formula & space group & system & method & result \\
\hline
Ag2InAlTe4 & I-4 & Ni on In's site & HSE & transition level above valence band (0/-1) 0.12 eV; transition level below conduction band (0/-1) 1.40 eV; transition level above valence band (-1/-2) 1.47 eV; transition level below conduction band (-1/-2) 0.05 eV \\
rhombohedral RbYS$_2$ & R-3m & Cl-on-S substitution & r2SCAN+rVV10 with HSE06 band edges & transition level above valence band (+1/0) 3.20 eV; transition level below conduction band (+1/0) 0.07 eV \\
monoclinic YIn$_3$S$_6$ & P2$_1$/m & Y monovacancy & HSE & transition level above valence band (-1/-3) 1.37 eV; transition level below conduction band (-1/-3) 0.60 eV \\
tetragonal AgZn$_2$InS$_4$ & I-42m & Al-on-Zn substitution & r2SCAN with HSE06 band edges & transition level above valence band (+1/0) 2.15 eV; transition level below conduction band (+1/0) 0.03 eV \\